Calculated properties

| crystal | system | method | Si–Si distance to the leaving group [angstrom] | silicon–fluorine distance in the new bond [angstrom] | new bond–leaving group bond angle [degrees] |
|---|---|---|---|---|---|
| first intermediate in the aqueous cleavage of the Si-Si bond of Si(OH)3-Si(SiH3)(GeH3)2 (a cluster model of SiGe) by HF2⁻ | 3 further explicit waters, etchant at 1 mol/L, associative path; at this point: adduct | B3LYP-D4/C-PCM | 2.357 | 1.826 | 86 |